- substitutional nitrogen impurity (N_O) in amorphous InGaZnO4, O site originally coordinated by Ga (1.91 Å) and three In (2.14, 2.26 and 2.33 Å): HSE06 (relaxed in HSE06) (remark: a learned potential made the glass; not checked against measurements, and a related check on crystals missed; one site in one model) transition level ε(+/0) measured down from the CBM 1.39 eV, transition level ε(0/-) measured down from the CBM 0.95 eV, transition level ε(+/-) measured from the VBM 1.35 eV, transition level ε(+/0) measured from the VBM 1.13 eV, transition level ε(0/-) measured from the VBM 1.57 eV